Calculated properties

KYLuF7 (Amm2) by r2SCAN (remark: doubtful: the cell and its end members may not have kept one structure) → energy of mixing from KY2F7 and KLu2F7 in the Cmmm structure 1.089 meV/atom